crystal  system  method  closest bonding distance of adsorbate F to surface Pt [Å]
atomic F adsorbed on Pt(111), with a quarter layer of O in fcc hollows (2×2)  coverage 0.94 per nm²  RPBE  2.00